Simulation summary

1. In6P2SbAs3 (No. 6): SevenNet-l3i5 (machine-learned potential) ΔEf -0.21 eV atom⁻¹
2. Li8Ge2SO7 (Pm): rSCAN (remark: doubtful: it includes the strain energy of another functional's geometry) ΔEf -2.03 eV atom⁻¹
3. LiBiCl2Br2 (No. 65): PBEsol+D3(BJ) ΔEf -1.34 eV atom⁻¹
4. Ni8MgMn3Sn4 (No. 221): SevenNet-0 (machine-learned potential) ΔEf -0.22 eV atom⁻¹